HSE06+D3 predicts that LiH3NBr (space group P21) (remark: doubtful: two programs disagree under rev-vdW-DF2) has a β of the conventional cell of 105.2 ° and a mean distance from the Br site to its 7 nearest neighbours of 2.764 Å.

r2SCAN gives Ag3Bi2 (space group C2/m) (remark: doubtful) a β of the conventional cell of 117.2 °.

HSE06 predicts that NaBa2Fe2N3 (space group C2/c) (remark: doubtful: the result may have an error that comes from the set-up or the analysis) has a β of the conventional cell of 88.85 °.